| Crystal | Symmetry | Functional | Result |
|---|---|---|---|
| trigonal BaMg5As4 | P-3m1 | r2SCAN | mean on site force constant (Ba) 70 N/m; mean on site force constant (Mg) 75 N/m; mean on site force constant (As) 105 N/m |
| monoclinic Na3LiZnTeO6 | C2 | r2SCAN | mean on site force constant (Na) 76 N/m; mean on site force constant (Li) 47 N/m; mean on site force constant (Zn) 138 N/m; mean on site force constant (Te) 735 N/m; mean on site force constant (O) 199 N/m |
| monoclinic YP3O9 | Cc | r2SCAN | mean on site force constant (Y) 251 N/m; mean on site force constant (P) 1048 N/m; mean on site force constant (O) 395 N/m |
| cubic Li4Al3Si3O12Cl | P-43n | r2SCAN | mean on site force constant (Li) 50 N/m; mean on site force constant (Al) 487 N/m; mean on site force constant (Si) 776 N/m; mean on site force constant (O) 348 N/m; mean on site force constant (Cl) 29 N/m |
| iridarsenite (IrAs2) | P21/c | r2SCAN | mean on site force constant (Ir) 318 N/m; mean on site force constant (As) 233 N/m |
| tetragonal AgBSe2 | I-42d | r2SCAN | mean on site force constant (Ag) 50 N/m; mean on site force constant (B) 171 N/m; mean on site force constant (Se) 172 N/m |
| orthorhombic SnBrCl | Pnma | r2SCAN+rVV10 | mean on site force constant (Sn) 61 N/m; mean on site force constant (Br) 44 N/m; mean on site force constant (Cl) 54 N/m |
| triclinic SrBiVO5 | P-1 | r2SCAN | mean on site force constant (Sr) 106 N/m; mean on site force constant (Bi) 225 N/m; mean on site force constant (V) 807 N/m; mean on site force constant (O) 209 N/m |
| monoclinic Ba2YCu5S6 | C2/m | r2SCAN | mean on site force constant (Ba) 68 N/m; mean on site force constant (Y) 128 N/m; mean on site force constant (Cu) 69 N/m; mean on site force constant (S) 113 N/m |
| monoclinic NaVF4 | P21/c | r2SCAN+U | mean on site force constant (Na) 55 N/m; mean on site force constant (V) 410 N/m; mean on site force constant (F) 128 N/m |
| orthorhombic ordered Ba0.75Sr0.25O | Cmmm | r2SCAN | mean on site force constant (Ba) 93 N/m; mean on site force constant (Sr) 88 N/m; mean on site force constant (O) 60 N/m |
| triclinic BaCa2Si3O9 | P-1 | r2SCAN | mean on site force constant (Ba) 104 N/m; mean on site force constant (Ca) 124 N/m; mean on site force constant (Si) 744 N/m; mean on site force constant (O) 304 N/m |
| Na2TeO4 | Pbcn | r2SCAN | mean on site force constant (Na) 63 N/m; mean on site force constant (Te) 738 N/m; mean on site force constant (O) 227 N/m |
| rhombohedral ZnAlAsSe | R3m | r2SCAN | mean on site force constant (Zn) 96 N/m; mean on site force constant (Al) 165 N/m; mean on site force constant (As) 181 N/m; mean on site force constant (Se) 137 N/m |
| cubic Ge3Sb4O12 | I-43d | r2SCAN | mean on site force constant (Ge) 563 N/m; mean on site force constant (Sb) 288 N/m; mean on site force constant (O) 239 N/m |
| maricite NaFePO4 | - | r2SCAN+U | mean on site force constant (Na) 57 N/m; mean on site force constant (Fe) 157 N/m; mean on site force constant (P) 1011 N/m; mean on site force constant (O) 329 N/m |
| monoclinic AgZn3(CO3)4 | C2 | r2SCAN | mean on site force constant (Ag) 105 N/m; mean on site force constant (Zn) 125 N/m; mean on site force constant (C) 858 N/m; mean on site force constant (O) 392 N/m |
| orthorhombic PdF4 | Fdd2 | r2SCAN | mean on site force constant (Pd) 691 N/m; mean on site force constant (F) 168 N/m |
| trigonal SrMn(PO4)2 | P-3 | r2SCAN+U | mean on site force constant (Sr) 58 N/m; mean on site force constant (Mn) 505 N/m; mean on site force constant (P) 965 N/m; mean on site force constant (O) 346 N/m |
| orthorhombic Nd2Te3 | Pnma | r2SCAN+rVV10 | mean on site force constant (Nd) 97 N/m; mean on site force constant (Te) 86 N/m |
| kutnahorite (CaMn(CO3)2) | - | r2SCAN+U | mean on site force constant (Ca) 126 N/m; mean on site force constant (Mn) 135 N/m; mean on site force constant (C) 895 N/m; mean on site force constant (O) 390 N/m |
| hexagonal Zn2Mo3O8 | P63mc | r2SCAN+U | mean on site force constant (Zn) 152 N/m; mean on site force constant (Mo) 581 N/m; mean on site force constant (O) 243 N/m |
| LaPaN2Te | I4mm | r2SCAN | mean on site force constant (La) 191 N/m; mean on site force constant (Pa) 297 N/m; mean on site force constant (N) 179 N/m; mean on site force constant (Te) 57 N/m |
| TlHg5Cl11 | C2/m | r2SCAN+rVV10 | mean on site force constant (Tl) 14 N/m; mean on site force constant (Hg) 137 N/m; mean on site force constant (Cl) 75 N/m |
| orthorhombic Mg(XeF2)2(AsF6)2 | Pbam | r2SCAN+rVV10 | mean on site force constant (Mg) 171 N/m; mean on site force constant (As) 840 N/m; mean on site force constant (Xe) 214 N/m; mean on site force constant (F) 175 N/m |
| monoclinic Cu2HgSnTe2Se2 | C2 | r2SCAN+rVV10 | mean on site force constant (Cu) 64 N/m; mean on site force constant (Hg) 64 N/m; mean on site force constant (Sn) 153 N/m; mean on site force constant (Te) 120 N/m; mean on site force constant (Se) 119 N/m |
| hexagonal Ca3Rh(CN)3 | P63/m | r2SCAN | mean on site force constant (Ca) 90 N/m; mean on site force constant (Rh) 387 N/m; mean on site force constant (C) 545 N/m; mean on site force constant (N) 442 N/m |
| CaZnGeO4 | Cmcm | r2SCAN | mean on site force constant (Ca) 154 N/m; mean on site force constant (Zn) 164 N/m; mean on site force constant (Ge) 568 N/m; mean on site force constant (O) 232 N/m |
| rhombohedral YInSe3 | R3m | r2SCAN+rVV10 | mean on site force constant (Y) 133 N/m; mean on site force constant (In) 137 N/m; mean on site force constant (Se) 106 N/m |
| monoclinic K2(OH)Br | P21/m | r2SCAN | mean on site force constant (K) 38 N/m; mean on site force constant (O) 309 N/m; mean on site force constant (H) 277 N/m; mean on site force constant (Br) 28 N/m |
| orthorhombic Li2Ga2GeS6 | Fdd2 | r2SCAN | mean on site force constant (Li) 20 N/m; mean on site force constant (Ga) 201 N/m; mean on site force constant (Ge) 267 N/m; mean on site force constant (S) 145 N/m |
| triclinic FeB2O4 | P-1 | r2SCAN+U | mean on site force constant (Fe) 155 N/m; mean on site force constant (B) 495 N/m; mean on site force constant (O) 378 N/m |